Formula  Symmetry  Method  Result
trigonal CsBiHgCl6  P312  r²SCAN+rVV10  minimum mercury–chlorine bond distance d_min 2.68 Å; minimum bismuth–chlorine bond distance d_min 2.72 Å; minimum cesium–chlorine bond distance d_min 3.43 Å
monoclinic C6H8CdClO3P  C2/c  r²SCAN+rVV10  minimum hydrogen–chlorine bond distance d_min 2.25 Å
monoclinic KAcCuO3  C2/m  r²SCAN+U  minimum copper–oxygen bond distance d_min 1.94 Å; minimum actinium–oxygen bond distance d_min 2.52 Å; minimum potassium–oxygen bond distance d_min 2.77 Å
tetragonal SrNi2AsP  I4mm  r²SCAN  minimum nickel–phosphorus bond distance d_min 2.22 Å; minimum nickel–arsenic bond distance d_min 2.34 Å; minimum strontium–arsenic bond distance d_min 3.25 Å
cubic Zr3Pt  Pm-3n  r²SCAN  nearest-neighbour Zr–Zr distance 2.72 Å; minimum zirconium–platinum bond distance d_min 3.04 Å
orthorhombic SrGa2Ge  Pnma  r²SCAN  nearest-neighbour Ga–Ga distance 2.54 Å; minimum gallium–germanium bond distance d_min 2.60 Å; minimum strontium–gallium bond distance d_min 3.20 Å
tetragonal PrFeSi  P4/nmm  r²SCAN  minimum iron–silicon bond distance d_min 2.42 Å; minimum praseodymium–iron bond distance d_min 3.06 Å
orthorhombic RbTlCu2Se2  Cmcm  r²SCAN+rVV10  minimum copper–selenium bond distance d_min 2.26 Å; minimum thallium–copper bond distance d_min 3.08 Å; minimum rubidium–selenium bond distance d_min 3.52 Å